| compound | symmetry | functional | result |
|---|---|---|---|
| chromium(II) oxide | Cccm | r²SCAN+U | mean Bader basin volume (Cr) 11.7 Å³; mean Bader basin volume (O) 11.9 Å³ |
| Al₃Y₃Si | Imm2 | DFT (r2SCAN) | mean Bader basin volume (Y) 18.2 Å³; mean Bader basin volume (Al) 25.0 Å³; mean Bader basin volume (Si) 32.5 Å³ |
| RbNaPtF6 | P312 | DFT (r2SCAN) | mean Bader basin volume (Rb) 27.2 Å³; mean Bader basin volume (Na) 8.4 Å³; mean Bader basin volume (Pt) 12.4 Å³; mean Bader basin volume (F) 16.8 Å³ |
| Cr₅Mo₄ | I4/mmm | DFT (r2SCAN) | mean Bader basin volume (Mo) 16.2 Å³; mean Bader basin volume (Cr) 12.5 Å³ |
| antimony trisulfide | C2/m | r²SCAN+rVV10 | mean Bader basin volume (Sb) 22.5 Å³; mean Bader basin volume (S) 29.2 Å³ |
| Pt₄TiY₂Ge₃ | P4̄m2 | DFT (r2SCAN) | mean Bader basin volume (Y) 15.3 Å³; mean Bader basin volume (Ti) 10.4 Å³; mean Bader basin volume (Pt) 23.6 Å³; mean Bader basin volume (Ge) 16.1 Å³ |
| ScCsP₂Se₇ | C2 | r²SCAN+rVV10 | mean Bader basin volume (Cs) 39.1 Å³; mean Bader basin volume (Sc) 10.9 Å³; mean Bader basin volume (P) 14.9 Å³; mean Bader basin volume (Se) 34.5 Å³ |
| La5AgTe4 | Immm | r²SCAN+rVV10 | mean Bader basin volume (Ag) 38.3 Å³; mean Bader basin volume (La) 25.0 Å³; mean Bader basin volume (Te) 42.2 Å³ |